compound, case, theory, remark, result
"TiO2(101) (anatase, clean surface)", "surface Ti atom (bonded to 5 O, and to Cl of the adsorbate; 0.7 Å below the adsorbate-free surface's top heavy atom; one of 2 alike) beside reacted MoOCl4 (split into Cl3MoO (on O and Ti) and Cl (on Ti)), coverage 0.86 per nm²", r²SCAN on r²SCAN+rVV10 geometries, other products may be lower, "Bader charge of Ti (ground state) 2.28 e; Bader charge of Ti (with the core hole, counting its charge) 2.07 e; range of the initial-state Ti 2p3/2 shifts over the like atoms (highest less lowest) 0.27 eV"
(111)-oriented TiN with O on every N site of the next growth layer and H attached to one of every three such O atoms, "surface Ti atom (bonded to 3 O, and to F of the adsorbate; 0.6 Å above the adsorbate-free surface's top heavy atom) beside adsorbed atomic F, coverage 1.08 per nm²", r²SCAN on r²SCAN+rVV10 geometries, an idealized termination; a bond of the surface opens, "Bader charge of Ti (ground state) 2.22 e; Bader charge of Ti (with the core hole, counting its charge) 1.85 e"
amorphous HfO2 between TiN(111) electrodes with 5.2 more O per nm², Ti atom (bonded to 6 N at 2.07 to 2.16 Å; 2.3 Å into the electrode from the electrode's outer plane) in a stack, r²SCAN, "one small model of the interface; the stack has a lower, rebuilt form", Bader charge of Ti (ground state) 1.81 e
bare C54-phase TiSi2(001), "surface Ti atom (bonded to 8 Si, and to O of the adsorbate; 0.1 Å above the adsorbate-free surface's top heavy atom; one of 2 alike) beside intact adsorbed MoO2Cl2, coverage 0.64 per nm²", r²SCAN on r²SCAN+rVV10 geometries, "the thin slab distorts; the surface is metastable, as it has a lower form; partly dissociated, with a bond stretched by over 18%; at best metastable, as a reacted form is lower", "Bader charge of Ti (ground state) 1.47 e; Bader charge of Ti (with the core hole, counting its charge) 1.07 e; range of the initial-state Ti 2p3/2 shifts over the like atoms (highest less lowest) 0.24 eV"